| Crystal | Space group | Theory | G-modulus [GPa] | Young's modulus of elasticity [GPa] | Transverse contraction ratio | Calculated density [g/cc] | Bulk modulus under hydrostatic loading [GPa] | Universal anisotropy index A^U |
|---|---|---|---|---|---|---|---|---|
| orthorhombic TaRuPdPt | Pmmm, No. 47 | r2SCAN | 139 | 357 | 0.28 | 16.1 | 276 | 0.35 |